Computed values

CoGa2Se4 [I-4] was studied in r²SCAN, where its net magnetization equals 0.00 μB per atom.
Within r²SCAN, HfRuSb [F-43m] is found to have a plasma frequency of 4.2 eV, a root-mean-square Fermi velocity of 0.36 ×10⁶ m/s, a ħω_ln of 13 meV, a λ-weighted rms phonon frequency √⟨ω²⟩ of 16 meV, a product λ⟨ω²⟩ of electron-phonon coupling strength and mean-square phonon energy of 180 meV² and a phonon energy at which the cumulative electron-phonon coupling λ(ω) reaches half its total of 16 meV.
Electrons in AuGeAs [C2] was studied in HSE06 + SOC, where its maximum power factor per unit relaxation time (PF/τ) for Seebeck magnitudes ≥ 100 μV/K at 300 K equals 13 ×10¹⁰ W/(m K² s).
MoAl4 [Cm] was studied in r²SCAN, where its phonon cut-off frequency ν_max equals 434 cm⁻¹, its average phonon frequency equals 252 cm⁻¹, its first-moment Debye temperature equals 483 K, its width of the largest phonon bandgap equals 0 cm⁻¹, its energy of zero-point lattice vibrations equals 46.8 meV/atom and its specific heat at constant volume at 298 K equals 0.536 J g⁻¹ K⁻¹.
Ba4FeTi2O10 [Cmce] (at a temperature of 600 K) was studied in r2SCAN+U, where its grain-interior phonon thermal conductivity parallel to a at 100 nm grain size equals 1.3 W m-1 K-1, its b-axis lattice thermal conductivity of a single 100 nm grain equals 0.91 W m-1 K-1 and its lattice thermal conductivity κ_L of an individual 100 nm crystallite along the c axis equals 1.4 W m-1 K-1.
Within HSE06 + SOC, InAsS3 [Cmc21] is found to have an intrinsic conductivity normalised by the relaxation time τ at 900 K of 0.0012 ×10¹⁸ per Ω m s.
Ce3AgSiS7 [P63] was studied in r²SCAN, where its enthalpy of formation equals -1.78 eV/atom.
Within r2SCAN + SOC, Sr2PdO3 [Immm] (remark: The undoped crystal's own electrons and holes change the coefficient by 10 μV/K or more up to 10¹⁹ per cm³ at 600 K and up to 10²⁰ at 900 K, and the second set's often at heavier doping and lower temperature too. Those values, of which some even have their sign reversed, hang on the gap, and on giving electrons and holes the same relaxation time. r2SCAN usually makes a gap too narrow. HSE06 gives these bands a gap of 2.03 eV) is found to have an intrinsic carrier concentration n_i at T = 300 K of 3.1e+15 cm⁻³, an intrinsic carrier concentration n_i at T = 600 K of 2.1e+18 cm⁻³ and an intrinsic carrier concentration n_i at T = 900 K of 2.2e+19 cm⁻³.
Within r2SCAN+rVV10, Y2Se2S [Immm] is found to have a specific heat at constant volume at 298 K of 0.321 J g⁻¹ K⁻¹.
PtGaO4 [I41md] was studied in r²SCAN, where its u_rms of Pt along c at 298 K equals 0.043 Å, its rms displacement of Pt perpendicular to c at 298 K equals 0.048 Å, its u_rms of Ga along c at 298 K equals 0.054 Å, its rms displacement of Ga perpendicular to c at 298 K equals 0.066 Å, its u_rms of O along c at 298 K equals 0.060 Å and its rms displacement of O perpendicular to c at 298 K equals 0.075 Å.
gold sesquioxide [Fdd2] (at a temperature of 600 K) was studied in r²SCAN, where its cubic anharmonic force as a percentage of the harmonic force at classical thermal displacements equals 19, its four-phonon scattering as a percentage of all scattering of heat-carrying phonons equals 10 and its off-diagonal contribution to lattice thermal conductivity in percent equals 2.
trinickel tellurate [R3] was studied in r2SCAN+U, where its thermal pressure slope ∂P_th/∂T along a at 300 K equals 4.0 MPa/K, its temperature derivative of thermal pressure in the b direction at 300 K equals 4.0 MPa/K and its thermal pressure slope ∂P_th/∂T along c at 300 K equals 3.9 MPa/K.